Computed values

formula, space group, case, theory, remark, result
CaPb₂SnTe₄, No. 123, in the SrPb₂SnTe₄ lattice, DFT-r2SCAN, doubtful, mean high-frequency relative permittivity 19.01; orientationally averaged refractive index in the long-wavelength limit 4.361
ordered In₀.₅Ga₀.₅As₀.₇₅Sb₀.₂₅, No. 156, (0001) in-plane biaxial strain of +0.5%, PET-OMat-S (machine-learned potential), without LO-TO splitting, ω_max(Γ) 233 cm-1
Sr₂PbSnO₆, No. 14, P = 12 GPa, DFT-PBEsol, -, lowest optical-branch frequency at the BZ center (negative for an imaginary mode) 83.52 cm-1
HfAu3, I4/mmm, -, DFT-PBEsol, -, "near-Fermi-level density of states (DOS, window half-width ≈ 0.2 eV) 0.471 states/eV per atom; Fermi velocity averaged over the Fermi surface 6.132 10⁵ m/s; Voigt–Reuss–Hill shear modulus 46.71 GPa; aggregate Young's modulus Y (VRH) 128.8 GPa; second-order elastic constant C11 222.9 GPa; second-order elastic constant C12 140.0 GPa"
AuP₂, No. 14, -, LC-ωPBE, -, calculated smallest direct gap 4.626 eV
ZrNbCN, No. 123, -, LAK, -, volume 12.1 Å³ per atom
RbCsMgBrCl₃, No. 107, -, DFT-PBEsol, -, static relative permittivity 7.0
ordered Cs₀.₅Rb₀.₅H₂N, No. 6, -, DFT-r2SCAN, without LO-TO splitting, ω_max(Γ) 3441 cm-1